{"compound": "O interstitial near the amorphous HfO2/amorphous InGaZn4O7 interface", "system": "0.3 Å into the amorphous HfO2 from interface 2, bonded to 1 O at charge +2, bonded to 1 Hf + 1 In + 1 Zn at charge -2", "method": "DFT-HSE06", "remark": "one site in one model; includes a wider rearrangement of the stack; the defect moves or rebonds away from this site; not converged with the cell's size; this method missed its lab check", "transition level above valence band of amorphous InGaZn4O7 (0/-2) [eV]": 2.05, "transition level below conduction band of amorphous InGaZn4O7 (0/-2) [eV]": 0.42, "transition level above valence band of amorphous HfO2 (0/-2) [eV]": 2.06, "transition level below conduction band of amorphous HfO2 (0/-2) [eV]": 3.49}